{"formula": "monoclinic BaInPd", "sg": "C2/m", "xc": "DFT (r2SCAN)", "calculated VBM–CBM gap [eV]": 0.00}
{"formula": "cubic O8Sr6Zr", "sg": "Fm-3m", "xc": "GW (G0W0 from r²SCAN)", "calculated VBM–CBM gap [eV]": 5.94}